Within BEEF-vdW, Hf10Ge7 in P-31m is found to have a mean density of states in a window of roughly ±0.4 eV centred on E_F of 0.554 states/eV per atom.
Zn2SnPbAs2Sb2 in C2 was studied in PBEsol, where its mean density of states in a window of roughly ±0.4 eV centred on E_F equals 0.145 states/eV per atom and its mixing energy relative to ZnSnAsSb and ZnPbAsSb in the I212121 structure equals 0.516 meV/atom.